{"compound": "InGaZnO4 (amorphous)", "system": "O atom (bonded to 2 In, 1 Ga and 1 Zn; 3.99 Å from the defect) at interstitial H (charge -1; as a hydroxyl; nearest metals Zn at 2.2 Å, Zn at 2.4 Å, In at 2.8 Å, Ga at 2.9 Å and Zn at 3.1 Å)", "method": "DFT-r2SCAN", "remark": "such values missed their lab check; a learned potential made the glass; metals trap two of the electrons, and in HSE06 such forms are almost never as stable as charge +1; includes a lasting rearrangement of the glass", "¹⁷O quadrupole coupling C_Q (eQV_zz/h) [MHz]": -2.93, "η (EFG)": 0.85}